DFT results

intermetallic Ag₈ZnAl₂ (C2/m, no. 12)
functional: DFT-r2SCAN
average partial charge on silver by Bader partitioning: -0.31 e
average partial charge on zinc by Bader partitioning: 0.33 e
average partial charge on aluminum by Bader partitioning: 1.07 e

K₂AgPuCl₆ (potassium silver plutonium chloride) (P2₁/c, no. 14)
functional: r²SCAN+U
mean K Bader volume: 21.8 Å3
mean Ag Bader volume: 19.9 Å3
mean Pu Bader volume: 20.3 Å3
mean Cl Bader volume: 33.7 Å3

SnSb₂Te₃ (P3̄m1, no. 164)
functional: r²SCAN+rVV10
volume per atom: 31.9 Å³/atom

K₂Ir₃O₉ (potassium iridium oxide) (I23, no. 197)
functional: DFT-HSE06
calculated band gap: 0.00 eV

BaAg₂AlF₈ (barium silver aluminum fluoride) (P1̄, no. 2)
functional: DFT-r2SCAN
conduction-band effective mass: 7.70 m_e

Rb₃Ta(O₂)₄ (I4̄2m, no. 121)
functional: DFT-r2SCAN
SOC-corrected cohesive energy: 4.27 eV/atom

C₁₀H₁₆O₁₀Zn (P1̄, no. 2)
functional: r²SCAN+rVV10
Pugh's ratio B/G: 2.29
longitudinal sound velocity vL: 4.48 km/s
transverse sound velocity: 2.35 km/s
Debye-averaged speed of sound: 2.63 km/s
Debye temperature (ΘD): 385 K
minimum phonon thermal conductivity: 1.2 W m-1 K-1

intermetallic Mn₂PtAu₄ (C2/m, no. 12)
functional: DFT-r2SCAN
Mn 3d PDOS at EF (states/eV/Mn atom): 0.24
Pt 5d PDOS at EF (states/eV/Pt atom): 0.25
Au 5d PDOS at EF (states/eV/Au atom): 0.065